Computed values

Formula  Symmetry  Case  Method  Remark  Result  experiment
Si vacancy near the SiO2/4H-SiC interface, with SiO2 on both polar faces  -  3.2 Å into the 4H-SiC from interface 1, the Si face, (0001), of 4H-SiC against SiO2, at a site bonded to 4 C  HSE06  one site in one model; this method missed its lab check  vertical charge transition level (charge -2 to -3) above the valence-band maximum of 4H-SiC 3.13 eV; reorganisation energy released in charge state -3 after vertical charge transition from -2 0.39 eV; vertical charge transition level (charge -3 to -2) above the valence-band maximum of 4H-SiC 2.41 eV; reorganisation energy released in charge state -2 after vertical charge transition from -3 0.34 eV; mass-weighted displacement ΔQ between charge states -2 and -3 0.8 amu^½ Å  -
α-quartz SiO2  P3221  Al on Si's site next to B on Si's site, charge -1, C1 symmetry, local vibrational mode: the only one, in a phonon gap  r²SCAN  its lab check passed, but had no case like this; may lie within the host's longitudinal optical band  ω_harm 908 cm^-1; harmonic wavenumber ν̃ after ¹¹B → ¹⁰B isotope substitution of the defect boron atom 928 cm^-1; harmonic vibrational frequency ω after ²⁸Si-to-³⁰Si isotopic substitution of a nearby Si atom 902 cm^-1  -
gaseous Fe(PF3)3⁻  -  quartet, anion of: tris(trifluorophosphine)iron  ωB97M-V//ωB97X-D3(BJ)  a ground state's spin is unsure  E_elec(S = 1/2) − E_elec(S = 3/2) 0.01 eV  -
4H-SiC  P63mc  Te migration by the vacancy mechanism, path: the lowest for long-range travel within one plane, on Si's site, paired with a vacancy of Si, charge +1  HSE06  a rival form or path lies close; the supercell may bias an open shell's anisotropy; not checked against measurements  dE_m/dε for in-plane biaxial strain, (001) plane (ε > 0 in tension) -344 meV/%; smallest signed change in migration barrier per unit tensile strain over all orientations, uniaxial stress along [100] -214 meV/%; upper limit over orientations of the slope of hopping barrier versus tensile strain, uniaxial loading along [100] -7 meV/%  -
AlH(CH3)Br on Al-terminated Al3Ta(110)  -  -  rev-vdW-DF2  -  adsorbate C–H bond length 1.10 Å; adsorbate Al–H bond length 1.81 Å  -
gas-phase dissociative electron attachment e⁻ + AuMe(PH3) → Au(PH3) + CH3⁻  -  -  ωB97M-V//ωB97X-D3(BJ)  not checked against measurements  thermodynamic threshold energy at 0 K 3.18 eV  -
CCCHCHCHCHCHCO adsorbed on Cu(111)  -  -  rev-vdW-DF2  -  shortest C–Cu bond length between adsorbate and surface 1.90 Å; shortest O–Cu bond length between adsorbate and surface 2.06 Å; longest C–C bond in the adsorbed species 1.44 Å; adsorbate C–O bond length 1.27 Å  -
process PtI(g) + e⁻ → Pt(g) + I⁺(g) + 2e⁻  -  -  CCSD(T)//ωB97X-D3(BJ)  not checked against measurements; includes a large, rough spin-orbit shift; a ground state's spin is unsure  thermodynamic threshold energy at 0 K 12.75 eV  -
CH2CH* dissociation to C2H2* and H* on the Mo/N termination of β-Mo2N(001)  -  -  harmonic transition-state theory on rev-vdW-DF2  this method missed its lab check on barriers  log10 of the forward rate coefficient in s⁻¹ at 200 °C 9.8; log10 of the forward rate coefficient in s⁻¹ at 300 °C 10.4; log10 of the forward rate coefficient in s⁻¹ at 400 °C 10.8; log10 kb (s⁻¹ per site, unit coverages) at 300 °C 8.8  -
the gas-phase reaction Ru(mmp)2 → Ru(mmp) + mmp  -  mmp: 1-methoxy-2-methyl-2-propoxo  a collision-limit estimate on ωB97M(2)//PBE0-D3(BJ)  not checked against measurements  upper-bound log10 k(p→∞) at 200 °C, with k in s⁻¹ -29.9; upper-bound log10 k(p→∞) at 300 °C, with k in s⁻¹ -20.8; upper-bound log10 k(p→∞) at 400 °C, with k in s⁻¹ -14.4  -
TiSi2  Cmcm  H migration by the interstitial mechanism, no tunneling, in the fastest direction, along [100]  r2SCAN+rVV10 + harmonic transition-state theory on rescaled r2SCAN geometries and vibrations  not checked against measurements; most of the impurity would be trapped at vacancies, so a measured diffusivity would be lower  log10 of the diffusion coefficient in m²/s at 100 °C -9.7; log10 of the diffusion coefficient in m²/s at 400 °C -8.1; log10 of the diffusion coefficient in m²/s at 800 °C -7.4; activation energy for diffusion from the Arrhenius slope at 400 °C 0.26 eV; log₁₀[D₀/(m² s⁻¹)] at 400 °C -6.2  -
gaseous SiH2(SMe2)⁻  -  doublet, in loosely held pieces, anion of: (dimethyl sulfide)dihydridosilicon  ωB97X-D3(BJ)  -  q_Hirshfeld(Si) -0.53 e; Hirshfeld atomic spin population of silicon 0.87  -
gas-phase negative-ion formation process HfO + e⁻ → O⁻ + Hf  -  -  ωB97M-V//ωB97X-D3(BJ)  not checked against measurements; includes a large, rough spin-orbit shift; an atom's spin-orbit lowering may be too small  thermodynamic threshold energy at 0 K 6.73 eV  -
Cl adatom on Rh(111) precovered with 6.0 N atoms per nm²  -  1.01 nm² cell  rev-vdW-DF2  this method missed its lab check on clean surfaces; the layer has a lower arrangement that the search missed  Ead (negative = bound) -3.11 eV; coverage-induced change in adsorption energy from the clean surface (positive if weaker) 0.50 eV  -
Y,Sc-codoped polar orthorhombic (Pca2_1) ZrO2 with Y on 6.25% and Sc on 6.25% of the cation sites and compensating vacancies on 3.12% of the O sites  -  stress-free, one quasi-random Zr28Y2Sc2O62 cell  r2SCAN+rVV10  a more distorted form of the stress-free polar phase is lower  effective coordination number of oxygen 3.4; mean bond length of oxygen atoms 2.145 Å  -
gaseous WOCl4  -  name: tetrachlorooxotungsten  r2SCAN-D4//ωB97X-D3(BJ)  not checked against measurements  IP_vert 10.51 eV; adiabatic IP 10.21 eV; EA_vert 3.14 eV; adiabatic electron affinity Eea 3.36 eV; VDE of the anion 3.54 eV  -
gas-phase dissociative electron attachment e⁻ + BCl2(NMe2) → BCl2 + NMe2⁻  -  -  r2SCAN-D4//ωB97X-D3(BJ)  not checked against measurements  thermodynamic threshold energy at 0 K 4.55 eV  -
the product complex of the gas-phase abstraction InF3 + CH3 → InF2 + CH3F  -  doublet  PW6B95-D3(BJ)//ωB97X-D3(BJ)  not checked against measurements  enthalpy relative to the separated reactants at 298 K -90.7 kJ mol⁻¹  -
amorphous InGaZnO4 with 6.9 OH groups/nm²  -  Ga atom (in C2H6GaO; bonded to C and O, and to 2 O of the surface) of the adsorbed product of the step O-GaEt2* + H2O → O-GaEt(OH)* + C2H6 (earlier: GaEt3 binds at O-H and loses Et as C2H6), coverage 0.86 per nm²  HSE06 ΔSCF on r2SCAN+rVV10 geometries  its lab check passed, but had no case like this; one small patch, and a learned potential made the glass; the surface is metastable, as it has a lower form; its calibration, in a metal, may not carry over; the product may have lower forms  Ga 2p3/2 BE (vs. E_vac of the adsorbate-free surface, one-point calibration to experiment) 1122.43 eV  -
nickel  -  -  RPBE//rev-vdW-DF2  only collinear orders in a small cell were searched  total magnetization per formula unit 0.64 Bohr magnetons; largest site-resolved magnetic moment 0.64 Bohr magnetons  ordered moment = 0.6 μB (fcc, for Ni, 0 K, neutron diffraction)
wurtzite AlN with 16.7% Yb on the cation sublattice  -  stress-free, one quasi-random Al40Yb8N48 cell, single domain  HSE06  not checked against measurements  stiffness tensor element c11 329 GPa; stiffness tensor element c12 140 GPa; stiffness tensor element c13 122 GPa; stiffness tensor element c33 286 GPa; stiffness tensor element c44 102 GPa  -
Sc-substituted wurtzite GaN (16.7% of all cation sites) with substitution limited to every second c-plane cation layer  -  stress-free, Ga40Sc8N48 cell  LDA  not checked against measurements  longitudinal acoustic velocity along c (open circuit) 7.65 km s⁻¹  -
dititanium nitride  No. 136  gold incorporated on the titanium sublattice (AuTi), rich limits set by the pure elements or spontaneous vacancies, ignoring other compounds  r²SCAN  not checked against measurements  defect formation energy of dissolved Au, Ti-rich chemical potentials, bulk Au reference 4.06 eV; defect formation energy of dissolved Au, N-rich chemical potentials, bulk Au reference 1.86 eV  -
hydroxylated monoclinic HfO2(-111), with 2.3 terminal OH and 2.3 bridging OH per nm²  -  Ru atom (bonded to 7 C) of intact adsorbed tricarbonyl(2,3-dimethylbutadiene)ruthenium, coverage 0.76 per nm²  HSE06 ΔSCF on r2SCAN+rVV10 geometries  its lab check passed, but had no case like this; its calibration, in a metal, may not carry over; less sure for a transition metal in a compound  Ru 3d5/2 BE (vs. E_vac of the adsorbate-free surface, one-point calibration to experiment) 287.33 eV  -
Ir(111)-(2×2) with 0.25 ML of O in fcc sites  -  O atom (bonded to 2 H, and to Ir of the surface) of intact adsorbed H2O, coverage 0.98 per nm²  r2SCAN on r2SCAN+rVV10 geometries  -  O Bader charge (ground state) -1.23 e; Bader charge on core-ionised O, counting the hole's positive charge -0.91 e; ΔN_Bader of the adsorbate (core-hole state minus ground state, overestimates charge transfer) 0.35  -
gaseous Al(OAc)3⁺  -  doublet, rearranged, cation of: tris(acetato)aluminium  ωB97X-D3(BJ)  -  q_Hirshfeld(Al) 0.63 e; Hirshfeld atomic spin population of aluminum 0.00  -
gaseous TaCl4(dmae)  -  name: tetrachloro(2-dimethylaminoethoxo)tantalum  ωB97X-D3(BJ)  -  zero-point energy 4.185 eV  -
silicon  No. 227  B on Si's site at the perfect 60° dislocation, Burgers vector 1/2⟨110⟩, line along ⟨110⟩, glide plane (111), core structure: glide set, with a 5/7 ring and its core atoms paired along the line, one defect per 15.4 Å of line  r²SCAN  -  B nearest-neighbour distance at the dislocation core (q = -1) 2 Å; Löwdin atomic charge of B at the dislocation core (defect charge state -1) -0.83 e; separation between the most favourable binding site and the centre of the dislocation core in charge state -1 2.9 Å; ΔV/V (Voronoi) of its most favorable site in the clean core (q = -1) -7.7 %  -
Ti at the coincidence boundary between Ru (0001) and TiN (001)  -  one solute atom per 1.01 nm², matched at 16:11 surface cells, rotated by 4.3°, TiN strained by 3.1% and -0.2%  RPBE  the same calculation in r2SCAN missed its lab check; an idealized interface, with no sites tried inside the TiN  solute-induced change in the work of separation per solute atom in the Rice-Wang model, solute on the TiN side after fracture (negative = embrittling) 3.56 eV  -
bare Ru(0001) versus methylated amorphous SiO2 (a model of SiOCH), with 2.8 Si-CH3 and 1.4 OH per nm²  -  initial uptake of (1-ethyl-1,4-cyclohexadiene)(ethylbenzene)ruthenium after the inhibitor aniline (100 Pa; a full layer wherever it stays), precursor at 10 Pa  transition-state theory on rev-vdW-DF2//r2SCAN+rVV10 (no better than guessing on published processes)  this method missed its lab check on sticking probabilities; first steps on ideal surfaces, not a film's selectivity; one patch of a glass that a learned potential made; the limits are for a further step that takes 1 s or no time; the slab may have a lower form; this approach missed its lab check on selectivity; uptake on Ru(0001) is rough; uptake on SiOCH is rough  minimum log10 ratio of the uptake rate on Ru(0001) to that on SiOCH at 150 °C 0.4; minimum log10 ratio of the uptake rate on Ru(0001) to that on SiOCH at 250 °C 0.7; minimum log10 ratio of the uptake rate on Ru(0001) to that on SiOCH at 350 °C 1.0; maximum log10 ratio of uptake rates, Ru(0001) over SiOCH, at 150 °C (upper bound) 2.9; maximum log10 ratio of uptake rates, Ru(0001) over SiOCH, at 250 °C (upper bound) 5.4; maximum log10 ratio of uptake rates, Ru(0001) over SiOCH, at 350 °C (upper bound) 6.3  -
clean molybdenum (110) surface  -  MoO2Cl2 adsorbed on a full inhibitor layer of trichloro(propyl)silane (bound by Si(nPr)Cl3 → SiC3H7* + 3 Cl*; 2.0 per nm²), less one molecule per cell,, 1.54 nm² cell  transition-state theory on r2SCAN+rVV10  not checked against measurements; the inhibitors move aside, over an unknown barrier; the reference layer relaxed to a lower form; with estimated vibrations  activation energy for molecular desorption from the Arrhenius equation at 400 °C 4.13 eV; base-10 logarithm of the Arrhenius A factor for non-dissociative desorption in s⁻¹ at 400 °C 18.2; log10 of the molecular desorption rate constant in s⁻¹ at 250 °C -21.7; log10 of the molecular desorption rate constant in s⁻¹ at 400 °C -12.8; log10 of the molecular desorption rate constant in s⁻¹ at 550 °C -7.2  -
PdBi  Cmc21  r2SCAN structure, axes b < a < c  HSE06  -  ρ₀λ product along a (constant mean free path approximation) 14.6 ×10⁻¹⁶ Ω m²; (ρ₀λ)_b, constant mean free path 14.4 ×10⁻¹⁶ Ω m²; ρ₀λ product along c (constant mean free path approximation) 15.7 ×10⁻¹⁶ Ω m²; ρλ product (constant mean free path, from the direction-averaged conductivity) 14.9 ×10⁻¹⁶ Ω m²  -